G₀W₀@r2SCAN gives Ba4AlSi3 [Pmm2] a G0W0 electron lifetime at 2 eV of 3.4 fs, a G0W0 electron inelastic mean free path at 2 eV of 1.6 nm, a G0W0 electron inelastic mean free path at 5 eV of 0.6 nm, a G0W0 quasiparticle lifetime of holes 2 eV below the Fermi level of 3.1 fs and a hole IMFP at 2 eV (G0W0) of 0.77 nm.
G₀W₀@r2SCAN predicts that MgAu2 [I4/mmm] has a G0W0 electron lifetime at 2 eV of 10.6 fs, a G0W0 electron inelastic mean free path at 2 eV of 14.3 nm, a G0W0 electron inelastic mean free path at 5 eV of 4.2 nm, a G0W0 quasiparticle lifetime of holes 2 eV below the Fermi level of 12.1 fs and a hole IMFP at 2 eV (G0W0) of 9.6 nm.
G₀W₀@r2SCAN gives Cr3Si-type trimolybdenum silicide a G0W0 electron lifetime at 2 eV of 10.5 fs, a G0W0 electron inelastic mean free path at 2 eV of 3.8 nm, a G0W0 electron inelastic mean free path at 5 eV of 1.0 nm, a G0W0 quasiparticle lifetime of holes 2 eV below the Fermi level of 15.8 fs and a hole IMFP at 2 eV (G0W0) of 4.4 nm.
G₀W₀@r2SCAN gives Ni3Si4 [R-3m] a G0W0 electron lifetime at 2 eV of 14.3 fs, a G0W0 electron inelastic mean free path at 2 eV of 11.9 nm, a G0W0 electron inelastic mean free path at 5 eV of 2.5 nm, a G0W0 quasiparticle lifetime of holes 2 eV below the Fermi level of 8.7 fs and a hole IMFP at 2 eV (G0W0) of 1.5 nm.